| Formula | System | Method | Result |
|---|---|---|---|
| corundum (Al2O3) | nearest-neighbor Hf_Al–Zr_Al pair, defect charge -1, electron spin 1/2, point symmetry ~C1 | HSE06 hybrid DFT | net spin on all the Al atoms 0.04 electrons; net spin on all the Hf atoms 0.27 electrons; net spin on all the O atoms 0.31 electrons; net spin on all the Zr atoms 0.38 electrons |
| AlN | nearest-neighbor Zn_Al–V_Al pair, q = -1, S = 3/2, approximate Cs symmetry | DD-PBE0 on HSE06 geometries | net spin on all the Al atoms 0.02 electrons; net spin on all the N atoms 2.97 electrons; net spin on all the Zn atoms 0.01 electrons |